DFT results

compound & method & remark & minimum Si-Si distance [Å] \\
\hline
the Σ33 (714)[11-2] symmetric tilt grain boundary in diamond-cubic Si & r²SCAN & may depend on the cell's size & 2.28 \\